Computed values

| Compound | Case | Functional | Remark | C_Q (e²qQ/h) of ⁷¹Ga [MHz] | Quadrupolar asymmetry parameter η_Q |
|---|---|---|---|---|---|
| low-density non-crystalline InGaZnO4 (mass density 5.53 g/cm³) | Ga atom (neighbours O at 1.83, 1.87 and 1.88 Å; H at 1.62 Å; nearest metal Ga at 2.97 Å; 1.62 Å from the defect) at an O vacancy holding one H (charge -1; as H on metal; the missing O was bonded to 1 In, 1 Ga and 2 Zn; nearest metals Ga at 1.9 Å, Zn at 2.0 Å, In at 2.2 Å, Zn at 2.7 Å and Ga at 3.5 Å) | HSE06 on r2SCAN geometries | such values missed their lab check; a learned potential made the glass; it may ionize in a larger cell; metals trap two of the electrons, and in HSE06 such forms are almost never as stable as charge +1 | 26.9 | 0.67 |